DFT results

crystal & symmetry & case & functional & remark & formation energy [eV] \\
\hline
purple plague (AuAl2) & - & neutral aluminum self-interstitial, 24-atom cell, Au-rich & PBE & doubtful: it includes the strain energy of another functional's geometry & 2.26 \\
NbMoN2 & Pmm2 & neutral nitrogen self-interstitial, 32-atom cell, from the pure elements & PBE & doubtful: the cell, or its vacuum, may be too small for this result & 3.17 \\
HfTi3O8 & Cmmm & neutral titanium-site vacancy (site 1 of 2), 24-atom cell, from the pure elements & WC & doubtful: it includes the strain energy of another functional's geometry & 15.23 \\
In2GaAlN4 & P3m1 & neutral indium on the gallium site, 32-atom cell, from the pure elements & PBEsol & - & 1.12 \\
Zr3TiO8 & I-42m & neutral O vacancy (4-fold site), 24-atom cell, from the pure elements & PBEsol & - & 5.68 \\
BC2N & P222_1 & neutral nitrogen self-interstitial, under -0.8% of biaxial strain in the (010) plane, 64-atom cell, from the pure elements & PBE & doubtful: it includes the strain energy of another functional's geometry & 8.30 \\
Ag2HfWS6 & R3 & neutral lithium interstitial, 30-atom cell, from the pure elements & PBE & - & -1.80 \\
NaAgSe & P4/nmm & neutral silver-site vacancy, 24-atom cell, from the pure elements & r2SCAN & - & 0.83 \\